DFT results

[HSE06] Mg₃Sc₃CuGe₂ (space group P31m, no. 157), lead substitutional on germanium, 1 of 6 replaced: density of states within about 0.4 eV of the Fermi level = 0.316 states/eV per atom
[OFR2] CaMnNiP₂ (space group I-4m2, no. 119), neutral vacant manganese site, simulation box of 25 atoms: density of states within about 0.4 eV of the Fermi level = 0.526 states/eV per atom
[r2SCAN] WPt₄ (space group I4/m, no. 87): density of states within about 0.4 eV of the Fermi level = 0.782 states/eV per atom
[PBEsol] MoSi2-type Au2Al (space group I4/mmm), Cd substituting for Al, 1 in 16: density of states within about 0.4 eV of the Fermi level = 0.262 states/eV per atom
[PBEsol] Cu3Au-type PtCu₃, palladium substitutional on platinum, 1 of 8 replaced: density of states within about 0.4 eV of the Fermi level = 0.501 states/eV per atom
[HSE06] Ni₃N (space group P6₃22, no. 182), tin substitutional on nickel, 1 of 18 replaced: density of states within about 0.4 eV of the Fermi level = 0.273 states/eV per atom
[HSE06] 1T-TaS₂, sodium substitutional on tantalum, Na doping level: 25%: density of states within about 0.4 eV of the Fermi level = 0.060 states/eV per atom
[r2SCAN] SrLaCoH₆ (space group F-43m, no. 216), neutral vacant cobalt site, simulation box of 36 atoms: density of states within about 0.4 eV of the Fermi level = 0.109 states/eV per atom, spin polarisation near the Fermi level = 99.28 %, largest spin moment on one atom = 1.185 μB
[optB86b-vdW] La₃Ru (space group Pnma, no. 62), gold substitutional on ruthenium, 1 of 8 replaced: density of states within about 0.4 eV of the Fermi level = 1.200 states/eV per atom
[OFR2] Sc₃Sn₃Si₂ (space group P-62m, no. 189): density of states within about 0.4 eV of the Fermi level = 0.572 states/eV per atom
[HISS] Ta2NbWC3 (space group R3m), neutral Ta-on-W antisite, 28-atom cell: density of states within about 0.4 eV of the Fermi level = 0.272 states/eV per atom
[LDA] Mo8P5 (space group Pm), neutral P vacancy (site 3 of 5), 26-atom cell: density of states within about 0.4 eV of the Fermi level = 0.663 states/eV per atom
[HSE06] ScRhGa5 (space group P4/mmm), Pd substituting for Rh, 1 in 4: density of states within about 0.4 eV of the Fermi level = 0.238 states/eV per atom
[HSE06] Sr2Rh4AgSn3 (space group P-4m2), neutral Ag-on-Rh antisite (site 2 of 3), 30-atom cell: density of states within about 0.4 eV of the Fermi level = 0.380 states/eV per atom
[r²SCAN+SOC] Nb3Ru4Ga (space group R-3m): density of states within about 0.4 eV of the Fermi level = 0.835 states/eV per atom
[PBEsol] Co₅NiCu₂ (space group Pmm2, no. 25), neutral cobalt-on-copper antisite defect (next to 10 Co and 2 Cu), simulation box of 32 atoms: density of states within about 0.4 eV of the Fermi level = 1.074 states/eV per atom, spin polarisation near the Fermi level = -63.46 %, net spin moment of the cell = 35.71 μB, largest spin moment on one atom = 1.642 μB